Simulation summary

With SG4, we obtain for the (100) Au6Zr2Sc surface (C2/m) (8.6 Å thick layer) a mean density of states in a window of roughly ±0.2 eV centred on E_F of 0.611 states/eV per atom.
With PBEsol, we obtain for the (001) Nb2TaGe6 surface (C222) (20.2 Å thick layer) a work function φ of 4.29 eV.